TaNbSe3 (P21/m), (010) surface, 5.2 Å film by RPBE => ionization energy 4.57 eV